First-principles data

Compound, Space group, Functional, ΔHf [eV atom⁻¹]
Rb2Ge2Se5, C2/c, r2SCAN+rVV10, -0.81
CaSnSiO5, C2/c, r2SCAN+rVV10, -2.81
trigonal PdPt2S6, P3m1, r2SCAN+rVV10, -0.38
tetragonal NH4NaI2, P-42m, r2SCAN+rVV10, -0.69
tetragonal SrBiO2I, I4mm, r2SCAN, -1.97
trigonal TaW2, P-3m1, r2SCAN, -0.09
Li2HgSiTe4, I-42m, r2SCAN, -0.54
tetragonal LaRe4Ge2, I41/amd, r2SCAN, -0.35
tetragonal Cs2ZrO2F2, I4/mmm, r2SCAN+rVV10, -3.25
YCoAlSi, Cmcm, PBEsol, -0.65
K2ThO3, C2/m, r2SCAN, -2.81
rhombohedral SrMgSn2O6, R3, HSE06, -2.15
rhombohedral CuAs2Cl, R3m, r2SCAN, -0.35
tetragonal SrNi2P2, P4/mmm, r2SCAN, -0.80
orthorhombic SiOF2, Cmcm, r2SCAN+rVV10, -3.29
tetragonal LuAu4, I4/m, r2SCAN, -0.62